DFT results

VCo2Ga (Fm-3m) / BEEF-vdW / net magnetic moment μ: 0.50 μB per atom [experiment: saturation moment per atom 0.487 μB (at 4.2 or 5 K)]
LaRuC2 (Cmcm), [001]–[100] shear strain: +3% / BEEF-vdW / DOS within ~0.2 eV of E_F: 0.545 states/eV per atom / E(ε) − E(0): 4.142 meV atom⁻¹ / stress in shear: 3.067 GPa
BeHg3STe3 (Amm2) / PBEsol / compression modulus: 49 GPa
ordered PbMg3Se2Te1.5S0.5 (Fmm2), (001)-plane biaxial strain: -1% / PBEsol+D3(BJ) (remark: doubtful) / harmonic mean of the directional hole effective masses: 1.922 m₀
chalcopyrite ZnSnSb2 / r2SCAN / lattice parameter a: 6.311 Å / c: 12.67 Å / D_calc: 5.627 g/cm3 / mean nearest-neighbor separation: 2.693 Å / shortest Sn–X distance (X in the first shell): 2.834 Å / longest center-to-vertex distance in the Sn coordination polyhedron: 2.834 Å [experiment: a = 6.273, c = 12.546 Å (chalcopyrite, 298 K), density 5.752 g/cm³ (chalcopyrite, X-ray)]
TiNb2Ga3 (Cmmm) / HSE06 / compression modulus: 150 GPa
RbAlP (C2/m) / HSE06 / conduction-band effective mass: 0.45 m₀
Li2CN2 (I4/mmm) / GW (G0W0 from PBEsol) / calculated minimum vertical band gap: 5.935 eV
Sr3Ga2O6 (I4/mmm) / TM / average volume per atom: 13.7 Å³/atom
FeNiF6 (R-3), cell parameters taken from FePdF6 / LDA (remark: doubtful: the cells may be in different spin or electronic states, so their differences needn't come from the stated change) / DOS within ~0.2 eV of E_F: 0.359 states/eV per atom / spin polarisation near the Fermi level: 4.15 %
layered hexagonal MgMoN2 / HSE12 / calculated VBM–CBM gap: 1.49 eV
Mg6SeS2Te3 (P31m), +1% biaxial strain in the (0001) plane, other dimensions held / PBEsol / conduction-band effective mass: 0.22 m₀
La2Pd4Pt2Al (C2/m) / r2SCAN / ⟨d⟩ from the Al site to its 6 NNs: 2.521 Å
K2BaMnV2O8 (P-3m1) / HSE06 / maximum local spin moment: 4.544 μB
CrPd9Ag2 (P4/mmm), FM spin arrangement / r2SCAN / DOS within ~0.4 eV of E_F: 1.058 states/eV per atom / spin polarisation near the Fermi level: 24.68 % / maximum local spin moment: 3.380 μB
Mn4PdPtNi4 (P4/m) / PET-OMat-S (machine-learned potential) (remark: without LO-TO splitting) / highest Γ-point phonon frequency: 267 1/cm
HfTaSeTe3 (Pm), +2% biaxial (001) strain at constant perpendicular cell length / r²SCAN+rVV10 / mean nearest-neighbor separation: 2.732 Å / shortest Se–X distance (X in the first shell): 2.636 Å / longest center-to-vertex distance in the Se coordination polyhedron: 2.660 Å
NaTaF6 (R-3m) / r²SCAN+rVV10 / calculated minimum vertical band gap: 6.947 eV
Y2AgZn4Ga3 (P-4m2) / PBEsol / ΔH_f: -0.43 eV atom⁻¹
Ca5PdAu4 (P4/mmm) / PET-OMAD-S (machine-learned potential) / average volume per atom: 22.4 Å³/atom
Sc3Fe2Ru6Ni (R-3m), cell parameters taken from Sc3Fe2Co6Ni / PBEsol / mean nearest-neighbor separation: 2.457 Å / ⟨d⟩ from the Ru site to its 7 NNs: 2.381 Å
Pd3Al (Pm-3m), cell parameters taken from Pd3Sn / LAK / DOS within ~0.2 eV of E_F: 0.814 states/eV per atom / average band velocity magnitude at E_F: 3.427 10⁵ m/s
NbSSe (R3m) / HISS / calculated VBM–CBM gap: 0.00 eV
ordered WFe3Si0.5Ge1.5 (I4mm), (001)-plane biaxial strain: +2.4% / r2SCAN / ε_zz (z normal to the (001) plane): -2.021 %